Simulation summary

C1 Ge6 Ti10 in #162
functional: DFT (r2SCAN)
nearest neighbours (Ti–C): 2.18 Å
nearest neighbours (Ti–Ge): 2.61 Å
nearest neighbours (Ti–Ti): 2.61 Å

Rb1 Sc1 Se4 Si1 in #11
functional: r²SCAN+rVV10
nearest neighbours (Si–Se): 2.23 Å
nearest neighbours (Sc–Se): 2.68 Å
nearest neighbours (Rb–Se): 3.26 Å

Y2Co2Ga3 in C2/m
functional: DFT (r2SCAN)
nearest neighbours (Co–Ga): 2.42 Å
nearest neighbours (Y–Co): 2.85 Å

Pa2 Ra1 S5 in #140
functional: r²SCAN+rVV10
nearest neighbours (Pa–S): 2.71 Å
nearest neighbours (Ra–S): 3.37 Å

Na3AlCr2Se6 in C2/m
functional: DFT (r2SCAN)
nearest neighbours (Al–Se): 2.57 Å
nearest neighbours (Cr–Se): 2.57 Å
nearest neighbours (Na–Se): 2.96 Å

Mg1 Rh2 Sr2 in #71
functional: DFT (r2SCAN)
nearest neighbours (Mg–Rh): 2.68 Å
nearest neighbours (Sr–Rh): 3.14 Å

Cr2 Pt1 Te6 in #162
functional: r²SCAN+rVV10
nearest neighbours (Pt–Te): 2.70 Å
nearest neighbours (Cr–Te): 2.71 Å

Co1 Cr1 Ni14 in #38
functional: DFT (r2SCAN)
nearest neighbours (Co–Ni): 2.44 Å
nearest neighbours (Ni–Ni): 2.46 Å
nearest neighbours (Cr–Ni): 2.47 Å